At the hybrid DFT (HSE06) level, the point defect Ni_Ti in anatase titania (remark: this charge state isn't settled) shows a distance from the Ni atom to its nearest neighbour, O (charge -2) of 2.01 Å, a displacement of the Ni atom from the lattice site (charge -2) of 0.00 Å, a distance from the Ni atom to its nearest neighbour, O (charge -4) of 2.01 Å and a displacement of the Ni atom from the lattice site (charge -4) of 0.01 Å. According to DD-RSH-CAM, the point defect Ni_Li in trigonal LN has a distance from the Ni atom to its nearest neighbour, O (charge 0) of 2.07 Å, a displacement of the Ni atom from the lattice site (charge 0) of 0.16 Å, a distance from the Ni atom to its nearest neighbour, O (charge -1) of 2.02 Å and a displacement of the Ni atom from the lattice site (charge -1) of 0.17 Å. At the DD-RSH-CAM level, interstitial Ni in Si2ON2 (Cmc21) shows a distance from the Ni atom to its nearest neighbour, O (charge +2) of 2.16 Å, a distance from the Ni atom to its nearest neighbour, N (charge +1) of 2.17 Å, a distance from the Ni atom to its nearest neighbour, N (charge -1) of 2.03 Å, a distance from the Ni atom to its nearest neighbour, N (charge -2) of 2.02 Å and a distance from the Ni atom to its nearest neighbour, N (charge -3) of 2.07 Å. According to DD-RSH-CAM, the point defect Ni_Ba in tetragonal perovskite barium titanium oxide (remark: the perfect host is probably unstable at 0 K) has a distance from the Ni atom to its nearest neighbour, O (charge +1) of 1.83 Å, a displacement of the Ni atom from the lattice site (charge +1) of 1.46 Å, a distance from the Ni atom to its nearest neighbour, O (charge 0) of 1.97 Å, a displacement of the Ni atom from the lattice site (charge 0) of 1.24 Å, a distance from the Ni atom to its nearest neighbour, O (charge -2) of 1.96 Å and a displacement of the Ni atom from the lattice site (charge -2) of 1.24 Å. According to DFT (r2SCAN), Ni on Hf's site in monoclinic HfO2 (P21/c) has a distance from the Ni atom to its nearest neighbour, O (charge -3) of 1.92 Å, a displacement of the Ni atom from the lattice site (charge -3) of 0.85 Å, a distance from the Ni atom to its nearest neighbour, O (charge -4) of 1.78 Å and a displacement of the Ni atom from the lattice site (charge -4) of 1.38 Å. At the DFT (r2SCAN) level, the point defect Ni_Zr in ZrO2 (zirconium oxide) (#137) shows a distance from the Ni atom to its nearest neighbour, O (charge -3) of 1.91 Å and a displacement of the Ni atom from the lattice site (charge -3) of 1.18 Å. According to hybrid DFT (HSE06), Ni on La's site in hexagonal La2O3 (P-3m1) has a distance from the Ni atom to its nearest neighbour, O (charge +3) of 1.86 Å, a displacement of the Ni atom from the lattice site (charge +3) of 0.91 Å, a distance from the Ni atom to its nearest neighbour, O (charge +2) of 1.82 Å, a displacement of the Ni atom from the lattice site (charge +2) of 0.56 Å, a distance from the Ni atom to its nearest neighbour, O (charge 0) of 1.79 Å and a displacement of the Ni atom from the lattice site (charge 0) of 1.06 Å. At the DFT (r2SCAN) level, the point defect Ni_Al in corundum (aluminium oxide) (remark: this charge state isn't settled) shows a distance from the Ni atom to its nearest neighbour, O (charge -1) of 1.97 Å, a displacement of the Ni atom from the lattice site (charge -1) of 0.03 Å, a distance from the Ni atom to its nearest neighbour, O (charge -2) of 1.95 Å and a displacement of the Ni atom from the lattice site (charge -2) of 0.30 Å. According to hybrid DFT (HSE06), the point defect Ni_Sr in cubic strontium titanium oxide (#221) has a distance from the Ni atom to its nearest neighbour, O (charge +2) of 1.75 Å, a displacement of the Ni atom from the lattice site (charge +2) of 1.18 Å, a distance from the Ni atom to its nearest neighbour, O (charge +1) of 1.92 Å, a displacement of the Ni atom from the lattice site (charge +1) of 1.10 Å, a distance from the Ni atom to its nearest neighbour, O (charge 0) of 1.93 Å and a displacement of the Ni atom from the lattice site (charge 0) of 1.18 Å.